DFT results

| compound | case | theory | remark | transition-state energy (relative to the separated reactants) [eV] |
|---|---|---|---|---|
| bare W(110) | reaction [C4H9S]* + ZrCl4 → Cl* + [C4H9S]ZrCl3* at a full inhibitor layer of butanethiol (bound by BuSH → C4H9S* + ½ H2; 6.1 per nm²), less one molecule per cell,, 1.48 nm² cell | r2SCAN+rVV10 | not checked against measurements; the reference layer relaxed to a lower form; the top may be a constrained point on the way into the layer | 0.39 |